## hcp Al [P63/mmc], (10-10) surface, 12.4 Å film
MS2 results
electron work function: 4.0 eV
measured: Al (Fm-3m): work function 4.1 eV (typical value)

## GaAlS3 [No. 12], (010) facet, 7.2-Å-thick slab
PW91 results
calculated bandgap energy: 1.1 eV

## MgAl [No. 166], (11-20) facet, 9.1-Å-thick slab
DFT (LDA) results
remark: doubtful: it includes the strain energy of another functional's geometry
specific surface energy: 0.8 J m⁻²

## B2CS [No. 160]
DFT-PBE results
calculated widest band gap in the vicinity of the Fermi level: 0.913 eV
calculated energy separation between the highest filled and lowest empty states: 0.913 eV

## AlGa [No. 123]
revPBE results
N(E) within ~0.4 eV of EF: 0.377 states/eV per atom

## AlAs, Be_Al, 1 out of 16
DFT-PBE results
calculated widest band gap in the vicinity of the Fermi level: 1.457 eV
calculated energy separation between the highest filled and lowest empty states: 0.000 eV
measured: undoped AlAs (F-43m): band gap 2.23 eV

## Pt2Mo-type VNi2 [Immm], (010) surface, 8.9 Å film
DFT-PBE results
specific surface energy: 2.8 J m⁻²

## CdZrO3 [No. 155]
DFT-PBEsol results
V/N: 13 Å^3/atom

## MgO [No. 216]
HSE06@PBE results
calculated bandgap energy: 5.1 eV
measured: MgO (Fm-3m): band gap 7.8 eV (direct)

## heazlewoodite (Ni3S2), (0001) facet, 14.0-Å-thick slab
DFT-PBEsol results
specific surface energy: 1.6 J m⁻²

## Ni9Al2Ge [P-3m1], (0001) surface, 6.1 Å film
DFT-PBEsol results
net magnetization: 0.1 μB per atom

## HgTe [P3221], (10-10) surface, 13.7 Å film
HSE06@PBE results
ionization potential: 5.2 eV
measured: HgTe (F-43m): ionisation energy 5.5 eV (photoelectric threshold)

## sudburyite (PdSb) [P63/mmc]
optB86b-vdW results
N(E) within ~0.4 eV of EF: 0.466 states/eV per atom

## ScZnInO4 [R3m], neutral Zn vacancy, 28-atom cell, from the pure elements
DFT-PBEsol results
ΔEf: 5.8 eV

## K2Se [No. 139], P_Se, 1-in-8 doping, with +1.5% equibiaxial strain parallel to (001)
HSE06@PBE results
calculated energy separation between the highest filled and lowest empty states: 1.258 eV
net magnetic moment of the simulation cell (spin only): 1 Bohr magnetons
largest atomic spin magnetic moment: 0.265 Bohr magnetons

## bcc Ta, (110) facet, 4.6-Å-thick slab
DFT (LDA) results
electron work function: 4.9 eV
measured: work function 4.8 eV (bcc, single crystal, (110) face, thermionic emission)

## PbSi3C3Sn, V_C^× (site 1 of 3) in a sheet, periodic cell with 32 atoms
PBE+D3 results
remark: doubtful
N(E) within ~0.4 eV of EF: 0.121 states/eV per atom

## Ga2Al2SiO8 [No. 12], (001) facet, 22.5-Å-thick slab
DFT-PBEsol results
ionization potential: 6.7 eV

## Fe3Co2Ni [No. 123], Co_Ni^×, 24-atom supercell, elemental reference states
DFT (LDA) results
ΔEf: -0.2 eV

## BiSb3Se2Te4 [No. 8]
PET-OMat-S+D3(BJ) (machine-learned potential) results
V/N: 30 Å^3/atom

## Ga2AlP2Sb [Imm2], neutral Ga vacancy (next to 4 P), under -2.25% of biaxial strain in the (001) plane ({001} on the underlying tetragonal axes), 30-atom cell, from the pure elements
MACE-MPA-0+D3(BJ) (machine-learned potential) results
ΔEf: 2.9 eV

## LiAl5O8 [Pmna]
PBE+U results
electron effective mass: 0.40 m0

## Si2CGe [No. 31]
DFT (LDA) results
remark: doubtful: it includes the strain energy of another functional's geometry
ΔHf: 0.2 eV per atom

## MgCdZn3O5 [No. 160], Sn_Cd, 1 out of 4
PET-MAD-S 1.6 (machine-learned potential) results
substitution energy: 0.0 eV

## orthorhombic PdGe
AM05 results
remark: doubtful: it includes the strain energy of another functional's geometry
ΔHf: -0.5 eV per atom

## Cu2InGaO4 [No. 164]
DFT-PBE results
a-axis length: 3.186 Å
c lattice constant: 11.64 Å
ρ: 6.092 g/cm3
mean nearest-neighbour (NN) spacing: 1.922 Å
mean Cu–neighbor distance (2 nearest neighbors): 1.856 Å

## Al4As3Sb [No. 8], H_i^×, +1.2% biaxial epitaxial strain on (10-10) (ordered-phase indexing), 32-atom simulation cell, elemental phases as reference
DFT-PBE results
remark: doubtful: it includes the strain energy of another functional's geometry
ΔEf: 1.5 eV

## Ru2GeSi [P4/mmm], Cu substituting for Ge, 1 in 8
DFT-PBEsol results
a-axis length: 2.941 Å
c lattice constant: 5.936 Å
average distance from the dopant site to its 8 nearest neighbors: 2.614 Å
volumetric strain based on volume per atom: -0.616 %

## Hf2ZrS4Se2 [No. 12], 2D sheet, 1-layer slab
r2SCAN+D3(BJ) results
electron affinity: 5.1 eV

## fcc Co, (110) facet, 8.6-Å-thick slab
CHGNet 0.3.0 (machine-learned potential) results
specific surface energy: 1.7 J m⁻²
measured: Co (Fm-3m): mean surface energy 2.282 J/m² (high temperature, near melting point)

## AlNbO4 [No. 65]
HSE06@PBE results
calculated bandgap energy: 3.4 eV

## CrMnO4 [No. 65], V_Mn^×, 24-atom supercell, elemental reference states
PW91 results
remark: doubtful: it includes the strain energy of another functional's geometry
ΔEf: 6.5 eV